[r2SCAN+rVV10] orthorhombic IF₇ (Aea2): magnetic moment = 0.00 μB/atom
[r2SCAN+rVV10] NaTlPbO2 (P21/m): magnetic moment = 0.00 μB/atom
[DFT (r2SCAN)] CaTcO3 (R-3c): magnetic moment = 0.00 μB/atom
[hybrid DFT (HSE06)] PbMgF6 (R-3): magnetic moment = 0.00 μB/atom
[r2SCAN+rVV10] monoclinic CuMn₂O₄ (P2/m) (remark: the magnetic order is undecided): magnetic moment = 1.00 μB/atom
[r2SCAN+rVV10] monoclinic Rb₃Pt₂Sc₃S₁₀ (C2/m): magnetic moment = 0.00 μB/atom
[DFT (r2SCAN)] tetragonal Li₂BaPbO₄ (I4̄2m): magnetic moment = 0.00 μB/atom
[r2SCAN+U] hexagonal Na₂MnScO₃F (P6₃mc): magnetic moment = 0.00 μB/atom
[HSEsol] monoclinic CuB₂PS₆ (C2): magnetic moment = 0.00 μB/atom
[DFT (r2SCAN)] orthorhombic Mn₃BiSb₂ (Cmcm): magnetic moment = 1.91 μB/atom
[r2SCAN+rVV10] BiAuS2 (P3121): magnetic moment = 0.00 μB/atom
[DFT (PBE)] Pd8Al (I4/mmm): magnetic moment = 0.00 μB/atom
[DFT (PBE)] cubic K₃VS₄ (I4̄3m): magnetic moment = 0.00 μB/atom
[DFT (r2SCAN)] rhombohedral Hg₃AlF₆ (R3̄m): magnetic moment = 0.00 μB/atom
[DFT (r2SCAN)] Co4AlP3 (Pmc21): magnetic moment = 0.00 μB/atom
[DFT (r2SCAN)] hexagonal Eu₂NiBeSi₂ (P6̄m2): magnetic moment = 0.00 μB/atom
[DFT (r2SCAN)] tetragonal Ru₂TaSn (I4/mmm) (remark: the magnetic order is undecided): magnetic moment = 0.00 μB/atom
[hybrid DFT (HSE06)] cubic Ca₆HfO₈ (Fm3̄m): magnetic moment = 0.00 μB/atom
[hybrid DFT (HSE06)] orthorhombic BaSmCuS₃ (Cmcm) (remark: 4f moments left out): magnetic moment = 0.00 μB/atom
[DFT (r2SCAN)] hexagonal YRhP (P6₃/mmc): magnetic moment = 0.00 μB/atom
[DFT (r2SCAN)] tetragonal CsCdTl₃ (I4mm): magnetic moment = 0.00 μB/atom
[DFT (r2SCAN)] tetragonal La₅NiPb₂ (I4/mcm): magnetic moment = 0.08 μB/atom
[r2SCAN+D4] triclinic C₇H₅N₃S₂ (P1): magnetic moment = 0.00 μB/atom
[DFT (PBE)] tetragonal HfGa₄ (P4/nmm): magnetic moment = 0.00 μB/atom